## Cd$_2$Hg$_2$Zn$_2$Se$_3$S$_3$ (No. 7), (2,2) superlattice
PBE+D3(BJ) results
remark: doubtful: it includes the strain energy of another functional's geometry
formation enthalpy: -0.5 eV/atom

## GeSb2Te4, sheet
TPSS results
remark: doubtful: it includes the strain energy of another functional's geometry
formation enthalpy: -0.1 eV/atom

## MoTe2, sheet
LDA+SOC results
remark: doubtful: it includes the strain energy of another functional's geometry
formation enthalpy: -0.2 eV/atom

## AlGaAsSb (No. 6), (2,2) superlattice
PET-OMat-S (machine-learned potential) results
formation enthalpy: -0.2 eV/atom

## BiCd<sub>4</sub>AsCl<sub>2</sub> (P3m1, No. 156), superlattice period 2 + 2
PBE results
formation enthalpy: -0.3 eV/atom

## TiNbCo$_2$Pt$_2$Al$_2$ (No. 47), (2,2) superlattice
MACE-MPA-0 (machine-learned potential) results
formation enthalpy: -0.6 eV/atom

## GaAlO3 (Cm)
PBEsol results
formation enthalpy: -2.5 eV/atom

## TaInSeS (Pmc21), 2 + 2 superlattice
PBEsol results
formation enthalpy: -0.8 eV/atom

## LuScPBi (No. 10), (1,1) superlattice
PBE results
formation enthalpy: -1.1 eV/atom

## Sn$_2$Pb$_2$Se$_2$TeS (No. 123), (3,3) superlattice
PBE results
formation enthalpy: -0.4 eV/atom

## Cs2PtC2 (P-3m1)
LDA results
remark: doubtful: it includes the strain energy of another functional's geometry
formation enthalpy: 0.0 eV/atom

## tungsten mononitride (No. 194)
PBEsol results
formation enthalpy: -0.4 eV/atom
measured: WN (phase not stated): formation enthalpy -24 kJ/mol

## ordered In$_{0.5}$Ga$_{0.5}$Sb (No. 156), (3,3) superlattice
PBEsol results
formation enthalpy: -0.1 eV/atom

## SnSi$_2$CGe$_2$ (No. 44)
TPSS results
remark: doubtful: it includes the strain energy of another functional's geometry
formation enthalpy: 0.3 eV/atom

## FeNiSeTe (No. 156), (1,1) superlattice
r²SCAN results
remark: doubtful: it includes the strain energy of another functional's geometry
formation enthalpy: -0.1 eV/atom

## CaIn$_2$ (No. 227)
PET-OMat-S (machine-learned potential) results
formation enthalpy: -0.4 eV/atom

## HfZrTi$_2$Ge$_4$ (No. 25), (1,1) superlattice
MS2 results
remark: doubtful: it includes the strain energy of another functional's geometry
formation enthalpy: -0.6 eV/atom

## YTlOSe (No. 25)
r²SCAN results
remark: doubtful: it includes the strain energy of another functional's geometry
formation enthalpy: -1.8 eV/atom

## Li3PSe4 (I-42m)
PBE results
formation enthalpy: -0.8 eV/atom

## PdNiGeSi (Pmm2)
PBEsol results
formation enthalpy: -0.4 eV/atom

## In3GaAl2Sb6 (P-4m2)
WC results
remark: doubtful: it includes the strain energy of another functional's geometry
formation enthalpy: -0.1 eV/atom

## strontium digallide (No. 141)
PBEsol results
formation enthalpy: -0.5 eV/atom

## PtNiSi$_2$ (No. 26)
PBE results
formation enthalpy: -0.6 eV/atom

## Li2SrTa2O7 (I4/mmm)
SevenNet-l3i5 (machine-learned potential) results
formation enthalpy: -2.8 eV/atom